crystal & space group & theory & remark & result \\
\hline
TiVAl & P63/mmc & r2SCAN meta-GGA & - & mean atoms-in-molecules (AIM) basin volume for Ti 12.3 Å3; mean atoms-in-molecules (AIM) basin volume for V 16.6 Å3; mean atoms-in-molecules (AIM) basin volume for Al 17.8 Å3 \\
K$_{3}$Sc$_{2}$MoO$_{6}$ & C2/m & r2SCAN+U & - & electron DOS effective mass 3.8 m_0; effective DOS N$_{c}$ (T = 300 K) 1.9e+20 cm^-3; energy offset of the next same-spin conduction band 0.48 eV; effective mass (holes) 4.3 m_0; density-of-states mass m$_{d}$* for holes 9.8 m_0; valence band effective density of states N$_{v}$ at 300 K 7.7e+20 cm^-3 \\
La$_{2}$PdPt$_{3}$Sn$_{4}$ & P$\bar{4}$m2 & r2SCAN meta-GGA & - & V/N 22.7 A^3/atom \\
C$_{18}$H$_{32}$N$_{4}$O$_{4}$ & P$\bar{1}$ & r2SCAN+rVV10 & - & CBM effective mass 13.00 m_0 \\
Hf3Co2Ir & Cmmm & r2SCAN meta-GGA & - & average net Bader charge per Hf atom 1.51 e; average net Bader charge per Co atom -1.17 e; average net Bader charge per Ir atom -2.18 e \\
Sr$_{2}$Pt$_{2}$O$_{7}$ & Fd$\bar{3}$m & r2SCAN meta-GGA & - & plasma frequency ω$_{p}$ 1.15 eV; rms Fermi velocity ⟨v_F²⟩^(1/2) 1.87 ×10⁵ m/s; product of resistivity and mean free path 75.0 ×10⁻¹⁶ Ω m²; charge-current spin polarization P$_{j}$ -99 % \\
Pb3Bi2Te2Se4 & R-3m & r2SCAN+rVV10 & - & energy separation between the two highest valence bands 0.34 eV \\
BaCd(SO$_{4}$)$_{2}$ & C2/m & r2SCAN meta-GGA & - & electron DOS effective mass 0.59 m_0; effective DOS N$_{c}$ (T = 300 K) 1.1e+19 cm^-3; energy separation to the next conduction band 1.53 eV; effective mass (holes) 4.4 m_0; density-of-states mass m$_{d}$* for holes 5.4 m_0; valence band effective density of states N$_{v}$ at 300 K 3.2e+20 cm^-3 \\
YRh$_{4}$Ga$_{2}$ & Pnma & r2SCAN meta-GGA & - & ρλ along the worst axis 33.0 ×10⁻¹⁶ Ω m² \\
Hf4Au2CN & P-3m1 & r2SCAN meta-GGA & - & nitrogen 2p occupation number per atom 4.1; occupied N 2p band center relative to the Fermi level -5.58 eV \\
Fe$_{3}$ZnC & R$\bar{3}$m & r2SCAN meta-GGA & - & plasma frequency ω$_{p}$ 2.69 eV; rms Fermi velocity ⟨v_F²⟩^(1/2) 3.09 ×10⁵ m/s; product of resistivity and mean free path 22.0 ×10⁻¹⁶ Ω m²; plasma frequency along the direction where it is lowest 2.69 eV; maximum plasma frequency 2.69 eV; resistivity–mean free path product along the best axis 21.8 ×10⁻¹⁶ Ω m² \\
Ti$_{3}$Ni$_{4}$Bi$_{4}$ & I$\bar{4}$2m & r2SCAN meta-GGA & - & energy separation between the two highest valence bands 0.10 eV \\
Ti5Ni3 & I4/mcm & r2SCAN meta-GGA & - & wavelength of the dip in reflectivity 430 nm; reflectance at the local minimum of the reflection spectrum 53 % \\
YbMo$_{2}$Al$_{4}$ & I4/mmm & r2SCAN meta-GGA & - & plasma frequency ω$_{p}$ 2.96 eV; rms Fermi velocity ⟨v_F²⟩^(1/2) 2.38 ×10⁵ m/s; product of resistivity and mean free path 16.5 ×10⁻¹⁶ Ω m²; plasma frequency along the direction where it is lowest 2.82 eV; maximum plasma frequency 3.03 eV; resistivity–mean free path product along the best axis 15.3 ×10⁻¹⁶ Ω m² \\
KNa$_{2}$Tl$_{3}$Cl$_{6}$ & C2/m & r2SCAN+rVV10 & - & formation energy relative to the convex hull 36 meV atom⁻¹; crystal binding energy relative to isolated atoms 3.18 eV per atom; volumetric mass density 4.49 g cm⁻³; ΔE$_{f}$ with SOC -1.624 eV per atom \\
TiNiAl2 & P4/mmm & r2SCAN meta-GGA & - & Re ε$_{r}$ at 633 nm wavelength -1.7; absorptive part ε$_{2}$ of the complex permittivity for 633 nm light 19 \\
KLiMgBr4 & P21/m & r2SCAN+rVV10 & - & principal EFG component V$_{zz}$ at the K site -1.01 ×10²¹ V/m²; η$_{Q}$(K) 0.17; magnitude of e²qQ/h at the K site 1.48 MHz; maximum potassium nuclear quadrupole resonance (NQR) frequency 0.743 MHz; principal EFG component V$_{zz}$ at the Li site -0.06 ×10²¹ V/m²; η$_{Q}$(Li) 0.25 \\
Ba$_{4}$FeNbO$_{8}$ & P2$_{1}$/c & r2SCAN+U shifted to the HSE06 gap & - & optical absorption edge at 1 μm⁻¹ (direct transitions only) 4.33 eV; calculated absorption threshold measured from the band-gap energy 0.36 eV; optical absorption edge at 10 μm⁻¹ (direct transitions only) 4.94 eV; direct-transition absorption coefficient α(589 nm) 0.00 per μm; ideal solar cell efficiency η (thickness L = 0.5 μm, direct absorption) 0.0 % \\
YAgSb$_{2}$ & P4/nmm & r2SCAN meta-GGA & - & Im ε$_{inter}$ at ħω = 3 eV 16; Im ε$_{inter}$ at ħω = 5 eV 7.9 \\
Ba$_{2}$PrSbO$_{6}$ & R$\bar{3}$ & HSE06 hybrid DFT & 4f levels left out & calculated E$_{gap}$ 5.71 eV \\
NaEu$_{3}$(SO$_{4}$)$_{4}$ & Pm & r2SCAN meta-GGA & - & principal EFG component V$_{zz}$ at the Na site 0.55 ×10²¹ V/m²; η$_{Q}$(Na) 0.60; magnitude of e²qQ/h at the Na site 1.38 MHz; maximum sodium nuclear quadrupole resonance (NQR) frequency 0.731 MHz \\
Rb$_{2}$HfAs$_{2}$S$_{6}$ & P$\bar{3}$ & r2SCAN+rVV10 & - & magnitude of e²qQ/h at the Hf site 196 MHz; maximum hafnium nuclear quadrupole resonance (NQR) frequency 42.0 MHz; principal EFG component V$_{zz}$ at the As site -18.3 ×10²¹ V/m²; η$_{Q}$(As) 0.00; magnitude of e²qQ/h at the As site 138 MHz; maximum arsenic nuclear quadrupole resonance (NQR) frequency 68.9 MHz \\
Ti$_{4}$NbRu$_{5}$ & P4/mmm & r2SCAN meta-GGA & - & Ti 3d projected DOS at the Fermi level (states/eV per Ti atom) 0.27; Nb 4d projected DOS at the Fermi level (states/eV per Nb atom) 0.99; Ru 4d projected DOS at the Fermi level (states/eV per Ru atom) 0.21 \\
Rb$_{2}$LaAcSe$_{4}$ & P2/m & r2SCAN+rVV10 & - & formation energy relative to the convex hull 3 meV atom⁻¹; crystal binding energy relative to isolated atoms 4.65 eV per atom; volumetric mass density 5.09 g cm⁻³; ΔE$_{f}$ with SOC -2.086 eV per atom \\